{"compound": "crystalline ReTi on amorphous ZrO2", "method": "r2SCAN meta-GGA", "remark": "a learned potential made the glass", "workfunction of the detached gate metal [eV]": 4.412, "rigid work of separation [J/m^2]": 4.260}
{"compound": "Be3Co on amorphous Al2O3", "method": "r2SCAN meta-GGA", "remark": "a learned potential made the glass", "workfunction of the detached gate metal [eV]": 3.953, "rigid work of separation [J/m^2]": 2.813}
{"compound": "Co3Si on a-HfSiO4", "method": "r2SCAN meta-GGA", "remark": "a learned potential made the glass", "workfunction of the detached gate metal [eV]": 4.397, "rigid work of separation [J/m^2]": 0.879}
{"compound": "crystalline Nb3Ru on a-HfSiO4, with 4.5 O/nm² at the interface", "method": "r2SCAN meta-GGA", "remark": "a learned potential made the glass", "workfunction of the detached gate metal [eV]": 4.764, "rigid work of separation [J/m^2]": 1.733}
{"compound": "crystalline ScZrC2 on a-HfO2, with 2 O/nm² at the interface", "method": "r2SCAN meta-GGA", "remark": "a learned potential made the glass", "workfunction of the detached gate metal [eV]": 4.230, "rigid work of separation [J/m^2]": 3.435}
{"compound": "crystalline Hf3ZrN4 on amorphous HfSiO4 with 2 O/nm² between them", "method": "r2SCAN meta-GGA", "remark": "a learned potential made the glass", "workfunction of the detached gate metal [eV]": 4.376, "rigid work of separation [J/m^2]": 2.727}
{"compound": "crystalline TaW on amorphous HfO2", "method": "r2SCAN meta-GGA", "remark": "a learned potential made the glass", "workfunction of the detached gate metal [eV]": 4.766, "rigid work of separation [J/m^2]": 3.265}
{"compound": "crystalline Ir3Zr on a-ZrO2, with 2 O/nm² at the interface", "method": "r2SCAN meta-GGA", "remark": "a learned potential made the glass", "workfunction of the detached gate metal [eV]": 4.449, "rigid work of separation [J/m^2]": 4.050}
{"compound": "crystalline Mo3AlC4 on a-Al2O3, with 7 O/nm² at the interface", "method": "r2SCAN meta-GGA", "remark": "a learned potential made the glass", "workfunction of the detached gate metal [eV]": 5.142}
{"compound": "crystalline V3ZrC4 on amorphous ZrO2", "method": "r2SCAN meta-GGA", "remark": "a learned potential made the glass", "workfunction of the detached gate metal [eV]": 3.569, "rigid work of separation [J/m^2]": 1.693}
{"compound": "Sb3Sr on amorphous HfSiO4", "method": "r2SCAN meta-GGA", "remark": "a learned potential made the glass", "workfunction of the detached gate metal [eV]": 2.495, "rigid work of separation [J/m^2]": 1.277}
{"compound": "RuSr on a-Al2O3", "method": "r2SCAN meta-GGA", "remark": "a learned potential made the glass", "workfunction of the detached gate metal [eV]": 2.557, "rigid work of separation [J/m^2]": 1.955}
{"compound": "crystalline Zr3TaN4 on a-Al2O3", "method": "r2SCAN meta-GGA", "remark": "a learned potential made the glass", "workfunction of the detached gate metal [eV]": 4.326, "rigid work of separation [J/m^2]": 0.916}
{"compound": "crystalline Ti3HfC4 on a-HfSiO4, with 7 O/nm² at the interface", "method": "r2SCAN meta-GGA", "remark": "a learned potential made the glass", "workfunction of the detached gate metal [eV]": 4.889}
{"compound": "crystalline NbC on amorphous ZrO2 with 7 O/nm² between them", "method": "r2SCAN meta-GGA", "remark": "a learned potential made the glass", "workfunction of the detached gate metal [eV]": 5.526}
{"compound": "crystalline Nb3Pt on a-Al2O3, with 4.5 O/nm² at the interface", "method": "r2SCAN meta-GGA", "remark": "a learned potential made the glass", "workfunction of the detached gate metal [eV]": 5.068, "rigid work of separation [J/m^2]": 3.289}